Formula & Space group & Case & Functional & Result \\
\hline
breithauptite (NiSb) & P63/mmc & - & DFT (r2SCAN) & lowest optical phonon frequency at Γ (imaginary shown as negative) 132.4 cm-1 \\
La$_{4}$Se$_{3}$Sn & I4/mmm & - & DFT (r2SCAN) & lattice constant a 6.246 angstrom; c 12.49 angstrom; density 6.209 g/cm3; mean nearest-neighbour (NN) spacing 3.106 angstrom; mean nearest-neighbour (NN) distance of selenium for a coordination number of 6 3.118 angstrom \\
monoclinic BaBiO3 & C2/m & +2% biaxial strain in the (001) plane, other dimensions held & DFT (r2SCAN) & lowest optical phonon frequency at Γ (imaginary shown as negative) 37.82 cm-1 \\
Ge$_{2}$S$_{2}$Te & Cc & - & hybrid DFT (HSE06) & bulk modulus K 7 GPa \\